Computed values

We ran DFT (r2SCAN) on the recoil ejection of O from the surface of initially clean W(110) with 4.7 O atoms added per nm² (0.85 nm² slab at 0 K, O launched along the outward normal from 0.01 Å below the top atom, 3 bonds to substrate W) and found that its mean length of its O-W bonds to the surface (before the kick) is 2.07 Å, its Bader charge on the kicked O atom before the kick is -1.06 e and its mean Bader charge ⟨q_W⟩ of its bonding partners before the recoil is 0.38 e.